Calculated properties

| Crystal | System | Theory | Remark | Enthalpy relative to the CsCl type structure [meV/atom] |
|---|---|---|---|---|
| CuAu-I-type PtMn | optimized at 10 GPa from an initial P4/mmm cell | PBE | doubtful: it includes the strain energy of another functional's geometry | -16.01 |